First-principles data

RuCo₂NiSi₈ (C2/m), -1% equibiaxial strain in (100) by PBEsol -> density of states within about 0.4 eV of the Fermi level 0.355 states/eV per atom, energy relative to the unstrained cell 2.452 meV/atom, mean in-plane stress, positive in tension -3.016 GPa
cubic strontium titanium trioxide, -3% equibiaxial strain in (111) by r2SCAN -> calculated smallest direct gap 2.493 eV [experiment: unstrained SrTiO3 (cubic perovskite, Pm-3m): smallest direct gap = 3.75 eV]
Cs4MgAs2Cl12 (R-3m) by SevenNet-0 (machine-learned potential) (remark: without LO-TO splitting) -> highest zone-center phonon 292 cm-1
Mg₃SbH₃ (Pm3̄m) by HSE06 -> calculated band gap 2.17 eV
In2GaPAs2 (Cm), +2% biaxial strain in the (001) plane, other dimensions held by SevenNet-l3i5 (machine-learned potential) (remark: without LO-TO splitting) -> highest zone-center phonon 314 cm-1
bcc elemental antimony by PET-OMAD-S (machine-learned potential) -> shear modulus (Hill average) 15.27 GPa, Young's modulus (Hill average) 42.64 GPa, energy relative to the R-3m structure 179.2 meV/atom [experiment: Sb (R-3m): Young's modulus = 77.9 GPa (as-cast); Sb (trigonal, R-3m): shear modulus = 20 GPa]
TaVFe2 (P4/mmm) by PET-OMat-S (machine-learned potential) -> formation energy -0.14 eV/atom
rocksalt hafnium(IV) carbide (Fm3̄m), +1.5% uniaxial strain parallel to [001] by SevenNet-l3i5 (machine-learned potential) (remark: without LO-TO splitting) -> highest zone-center phonon 322 cm-1